| Formula | Symmetry | Functional | Remark | Enthalpy of formation [eV per atom] |
|---|---|---|---|---|
| trigonal Al2Ru3Ti | P-3m1, no. 164 | PET-OMat-S (machine-learned potential) | - | -0.71 |
| trigonal Ag2F8Ti | P-3m1, no. 164 | SevenNet-0 (machine-learned potential) | - | -2.06 |
| triclinic AlGaRb2SSe3 | P1, no. 1 | r²SCAN-L | - | -1.21 |
| MgHg2Zn2Se5 | I-4m2 | HSE06 hybrid DFT | - | -0.74 |
| orthorhombic SSc8Se5 | Immm, no. 71 | DFT (PBEsol) | - | -1.45 |
| tetragonal HfSi2Ta2 | P4/mbm, no. 127 | mBEEF | - | -0.58 |
| Nb6FeAs2 | P-62m | optB88-vdW | doubtful: it includes the strain energy of another functional's geometry | -0.31 |
| orthorhombic Mg2N4SiTi | Pmn2_1, no. 31 | PET-OMat-S+D3(BJ) (machine-learned potential) | - | -1.32 |
| monoclinic Ge4Si2Ti3 | C2, no. 5 | PET-MAD-S 1.6 (machine-learned potential) | - | -0.41 |
| monoclinic Al2In2STe5 | Cm, no. 8 | r²SCAN+D3(BJ)-ATM | - | -0.52 |
| monoclinic AgAs3Sn2 | Cc, no. 9 | r2SCAN meta-GGA | doubtful: it includes the strain energy of another functional's geometry | -0.05 |
| monoclinic MnNiS2Se2 | Cm, no. 8 | GAM | doubtful: it includes the strain energy of another functional's geometry | 0.04 |
| orthorhombic La2SSeTe4 | Amm2, no. 38 | PET-MAD-S 1.6 (machine-learned potential) | doubtful: it includes the strain energy of another functional's geometry | -1.46 |
| orthorhombic Ag3AuCu2Ga4 | Amm2, no. 38 | r²SCAN+SOC | doubtful: it includes the strain energy of another functional's geometry | 0.01 |
| monoclinic Ca5O6Sr | C2/m, no. 12 | r2SCAN meta-GGA | - | -3.19 |
| tetragonal CuZr8 | I4/mmm, no. 139 | r²SCAN+D3(BJ) | - | 0.07 |
| Cu2Ga4P2Se3S | C2 | r2SCAN meta-GGA | - | -0.57 |
| triclinic Mg4SSeTe3Zn | P1, no. 1 | SevenNet-l3i5 (machine-learned potential) | - | -0.93 |
| MgCd2Y3Au2Ag | Amm2 | rMS-RPBEl | - | -0.66 |
| monoclinic In2PSb | Cm, no. 8 | r²SCAN+SOC | doubtful: it includes the strain energy of another functional's geometry | -0.28 |
| monoclinic K4Pt2Se3Te | Cm, no. 8 | MS2 | doubtful: it includes the strain energy of another functional's geometry | -0.89 |
| hexagonal Al3IrNi2Y3 | P-62m, no. 189 | SCAN | doubtful: it includes the strain energy of another functional's geometry | -0.78 |
| monoclinic Mo3S2Se8W2 | Cm, no. 8 | r²SCAN+D3(BJ)-ATM | - | -0.77 |
| triclinic O6PdPtSe2 | P-1, no. 2 | mBEEF | doubtful: it includes the strain energy of another functional's geometry | -0.73 |